Compound, Space group, System, Functional, Remark, Result
Sc3Sb2Te, "C2/m, No. 12", C2/m configuration, SCAN+rVV10, -, density of states within about 0.4 eV of the Fermi level 0.432 states/eV per atom
calcium rhodium zinc oxide (Ca2RhZnO6), "C2/m, No. 12", at a pressure of 5 GPa, LDA, -, density of states within about 0.2 eV of the Fermi level 0.656 states/eV per atom; spin polarisation near the Fermi level -1.11 %; largest spin moment on one atom 0.685 μB
Mn-Fe-Pd-Ni compound MnFe8Pd2Ni, "Pmm2, No. 25", -, PET-OMat-S (machine-learned potential), -, volume 12.3 Å³ per atom
zinc blende beryllium sulphide, -, -, HSE06, -, calculated smallest direct gap 6.836 eV; hole mass (harmonic mean over directions) 0.442 m_e
LiNbCl6, R-3, -, HSE06, -, calculated smallest direct gap 3.273 eV
In4SeS, "P-3m1, No. 164", -, HSE06, doubtful: it includes the strain energy of another functional's geometry, energy of formation -0.32 eV per atom
antiperovskite Ba3SnO, Pm-3m, -, rMS-RPBEl, -, calculated band gap 0.00 eV
TaOsAgO6, P312, -1% biaxial strain in the (0001) plane, PBEsol, -, volume 12.3 Å³ per atom